First-principles data

An O atom (bonded to 2 Ga and 1 Zn; 3.17 Å from the defect) at interstitial H (charge -1; as H on metal; nearest metals Ga at 1.7 Å, Ga at 1.8 Å, Ga at 2.5 Å, In at 2.8 Å and Ga at 3.2 Å) in amorphous InGaZnO4 (cooled at 270 K/ps) was studied in HSE06 on r2SCAN geometries (remark: such values missed their lab check; a learned potential made the glass; usually not the lowest form at this charge; includes a lasting rearrangement of the glass; the sign means little, as η is near 1), where its quadrupole coupling C_Q of ¹⁷O equals -4.58 MHz.